Formula & Space group & Method & Result \\
\hline
Bi$_{3}$InSe$_{6}$ & R3m, no. 160 & r²SCAN+rVV10 & electrons per atom (filled shells, Se 4p) 4.5; band centre from the valence band top (filled shells, Se 4p) -2.46 eV \\
YCoC$_{2}$ & Amm2, no. 38 & r²SCAN & states at the Fermi level 0.35 per eV per atom \\
Y$_{2}$Cu$_{3}$ & Cmcm, no. 63 & r²SCAN & colour CIELAB (L*) 84; colour CIELAB (a*) -1; colour CIELAB (b*) 22; colour CIELAB (C*) 22 \\
FeNiSi & P63/mmc & r²SCAN & log moment slope with log volume 0.96; hydrostatic bulk modulus 193 GPa \\
AgPd$_{2}$O$_{3}$ & P$\bar{3}$m1, no. 164 & r²SCAN & bulk modulus 92 GPa \\
K$_{2}$SrPuF$_{8}$ & I$\bar{4}$m2, no. 119 & r²SCAN+U & electrons per atom (filled shells, F 2p) 5.6; band centre from the valence band top (filled shells, F 2p) -2.35 eV \\
Hf$_{2}$Co$_{3}$Ru & P6$_{3}$/mmc, no. 194 & r²SCAN & field gradient Vzz (Hf) 1.31 ×10²¹ V/m²; field gradient's asymmetry (Hf) 0.00; quadrupole coupling size (Hf) 107 MHz; highest NQR line (Hf) 22.8 MHz; field gradient Vzz (Co) 0.90 ×10²¹ V/m²; field gradient's asymmetry (Co) 0.24 \\
brownmillerite Ba$_{2}$In$_{2}$O$_{5}$ & - & r²SCAN & elastic constant (C11) 156 GPa; elastic constant (C12) 91.2 GPa; elastic constant (C13) 77.3 GPa; elastic constant (C22) 154 GPa; elastic constant (C23) 59.6 GPa; elastic constant (C33) 164 GPa \\
AgGa$_{14}$Al & P4/mmm, no. 123 & r²SCAN & bulk modulus 63 GPa \\
Eu3PbN & #221 & r²SCAN+rVV10 & permittivity at 633 nm (ε1) 9.1; permittivity at 633 nm (ε2) 13 \\
LiTaTe$_{3}$O$_{12}$ & P1, no. 1 & r²SCAN+SOC & valence spin splitting 1 meV; conduction spin splitting 0.00 meV \\
Ti$_{5}$Nb$_{2}$ & C2/c, no. 15 & r²SCAN & resistivity times mean free path along worst axis 19.2 ×10⁻¹⁶ Ω m² \\
TiRhPdIn & I$\bar{4}$m2, no. 119 & r²SCAN & nearest neighbours (Rh–In) 2.77 Å; nearest neighbours (Ti–Pd) 2.77 Å; nearest neighbours (Ti–Rh) 2.77 Å \\
Y8GeP3Te3 & R-3m & r²SCAN+rVV10 & resistivity times mean free path along worst axis 54.6 ×10⁻¹⁶ Ω m² \\
TaNiS$_{3}$ & P2$_{1}$/m, no. 11 & r²SCAN+rVV10 & absorption of a small sphere in water (400 to 700 nm) 15 μm²/μm³; absorption of a small sphere in water (700 to 1350 nm) 7.9 μm²/μm³ \\
Sr2PbUS6 & R3 & r²SCAN+rVV10 & hole mass (in the ab plane) 1.2 m_e; hole mass (along c) 0.81 m_e \\
CsSeO$_{3}$F & P2$_{1}$/c, no. 14 & HSE & theoretical band gap 5.8 eV \\
CsCmW2O8 & C2/c & HSE & theoretical band gap 5.0 eV \\
Hf5Ga6 & Cmmm & r²SCAN & reflectance (450 nm) 42 %; reflectance (550 nm) 45 %; reflectance (633 nm) 49 %; reflectance (650 nm) 49 % \\
BaCu$_{4}$Ga$_{2}$ & I4/mcm, no. 140 & r²SCAN & colour CIELAB (L*) 74; colour CIELAB (a*) 4; colour CIELAB (b*) 1; colour CIELAB (C*) 4 \\
CsK2 & P63/mmc & r²SCAN & bulk modulus 3 GPa \\
Ca2Mg2PuN4 & #12 & r²SCAN shifted to the HSE06 gap & refractive index at long wavelengths 2.56; electronic permittivity 6.53; refractive index at 589 nm 2.77; birefringence at long wavelengths 0.404; birefringence at 589 nm 0.533; onset of direct absorption at 1 per μm 1.63 eV \\
Mg$_{3}$RuIr$_{2}$Sn$_{3}$ & P$\bar{6}$2m, no. 189 & r²SCAN & resistivity times mean free path along worst axis 19.0 ×10⁻¹⁶ Ω m² \\
Co$_{2}$InBr$_{8}$ & C2/m, no. 12 & r²SCAN+U+rVV10 & energy above hull 117 meV/atom; density 4.46 g/cm³ \\